Computed values

crystal & space group & method & band gap by HSE06 [eV] \\
\hline
rhombohedral Ca$_{2}$Mn$_{3}$Sb$_{2}$O$_{12}$ & R3 & hybrid DFT (HSE06) & 3.07 \\
Mg2CrRuO6 & R3 & hybrid DFT (HSE06) & 1.91 \\
CrTiO3 & R3c & hybrid DFT (HSE06) & 1.61 \\
triclinic CuFe$_{3}$S$_{5}$ & P1 & hybrid DFT (HSE06) & 1.71 \\
tetragonal Sr$_{2}$CuIrO$_{6}$ & I4/m & hybrid DFT (HSE06) & 1.86 \\
monoclinic Cs$_{2}$NiFeO$_{4}$ & Cm & hybrid DFT (HSE06) & 2.95 \\
rhombohedral Mn$_{2}$VF$_{6}$ & R3 & hybrid DFT (HSE06) & 2.75 \\
Rb2MnCl5 & P4/mmm & hybrid DFT (HSE06) & 2.25 \\
monoclinic AgCrO$_{4}$ & C2/c & hybrid DFT (HSE06) & 1.45 \\
tetragonal NaV$_{2}$F$_{6}$ & P4/nbm & hybrid DFT (HSE06) & 0.41 \\
tetragonal Ca$_{3}$Fe$_{2}$O$_{6}$ & I4/mmm & hybrid DFT (HSE06) & 3.40 \\
α-MoCl$_{3}$ & - & hybrid DFT (HSE06) & 3.57 \\